rSCAN gives cubic Nb4Co4Sn3Pb (P-43m, cubic) (remark: doubtful: it includes the strain energy of another functional's geometry) a formation energy of -0.24 eV/atom.
AM05 gives CoMgCr4O8 (F-43m) (remark: not the ground state) a maximum spin magnetic moment on a single atom of 2.846 μB.
DFT-PBEsol predicts that an orthorhombic NiAuSn8(010) slab (C222, orthorhombic) (film thickness 5.7 Å) (remark: doubtful: it includes the strain energy of another functional's geometry) has a surface energy per unit area of 0.50 J m-2.
PET-OMAD-S (machine-learned potential) predicts that monoclinic Pt2AuAg (C2/m, monoclinic) has a formation energy of 0.00 eV/atom.
HSE06@PBE predicts that a (0001)-oriented film of Si3N4 (approximately 7 Å thick) has an E_vac − E_VBM of 6.67 eV.
PET-MAD-S 1.6 (machine-learned potential) gives Pd4ZnAl (Pmn21) an atomic volume of 14.3 Å^3/atom.
HSE06@PBE predicts that a trigonal Sn2GeSeTe2(11-20) slab (P3m1, trigonal) (film thickness 8.5 Å) has an E_vac − E_VBM of 4.98 eV.
WC gives orthorhombic SrHg2Si2 (Imm2, orthorhombic) (biaxially strained by -1.2% in the ordered crystal's own (001) plane) an electronic density of states near the Fermi level (within about 0.4 eV) of 0.311 states/eV per atom.